With r2SCAN, we obtain for La$_2$Ni$_4$PdGe$_3$ in #115 an unscreened Drude plasma energy of 3.93 eV, a smallest principal value of unscreened ħω_p of 2.38 eV, a position of the lowest plasmon resonance of 14.31 eV, a plasmonic FOM (−Re ε/Im ε) at 633 nm of 0.25, an absorptance averaged over the solar spectrum in the opaque limit of 43 % and a T$_{lum}$ (film thickness 10 nm) of 31 %.